* CsOsO₃N (cesium nitridotrioxoosmate(VIII)) (space group Pnma), 189Os Mössbauer spectrum: r2SCAN meta-GGA δ(Os) relative to the ¹⁸⁹Ir source -3.46 mm/s
* Ba2ZnOsO6 (space group Fm-3m), 189Os Mössbauer spectrum: r2SCAN meta-GGA δ(Os) relative to the ¹⁸⁹Ir source -0.78 mm/s, Os Mössbauer quadrupole coupling constant e²qQ 0.00 mm/s
* OsSm₃ (space group Pnma), 189Os Mössbauer spectrum: r2SCAN meta-GGA δ(Os) relative to the ¹⁸⁹Ir source -2.24 mm/s
* PbOsP₂O₈ (space group C2/m), 189Os Mössbauer spectrum: r2SCAN meta-GGA δ(Os) relative to the ¹⁸⁹Ir source 1.30 mm/s
* Os₂SrF₁₁ (space group I4/mcm), 189Os Mössbauer spectrum: r2SCAN meta-GGA δ(Os) relative to the ¹⁸⁹Ir source 0.99 mm/s
* Os₂La₂Cl (space group P6₃/mmc), 189Os Mössbauer spectrum: r2SCAN+rVV10 δ(Os) relative to the ¹⁸⁹Ir source -2.33 mm/s
* Os₆Yb₄O₁₉ (space group I23), 189Os Mössbauer spectrum: r2SCAN meta-GGA δ(Os) relative to the ¹⁸⁹Ir source -0.07 mm/s
* AgOsTh₂ (space group P2₁/m), 189Os Mössbauer spectrum: r2SCAN meta-GGA δ(Os) relative to the ¹⁸⁹Ir source -2.31 mm/s